Computed values

| Crystal | Space group | System | Theory | Remark | Result |
|---|---|---|---|---|---|
| SnHgS2 | P3m1 | Bi substituting for S (site 1 of 2), 1 in 18 | DFT (LDA) | doubtful: it includes the strain energy of another functional's geometry | ΔE_sub 1.92 eV |
| CaP₂O₄H₄ | #15 | neutral vacancy on the O sublattice (2-fold site), 44-atom host supercell | HSE06+D3(BJ) | - | calculated largest energy gap near the Fermi level 5.316 eV; calculated energy gap between occupied and unoccupied states 5.316 eV |
| silicon phosphide | #160 | freestanding sheet, 1 monolayer | HSE12 | - | ionization potential (IP) 6.60 eV |
| (100)-oriented Sr₂Pt₄Si₃ surface | #119 | 6.2 Å slab | DFT-HSE06 | doubtful: it includes the strain energy of another functional's geometry | surface energy γ 1.12 J m-2 |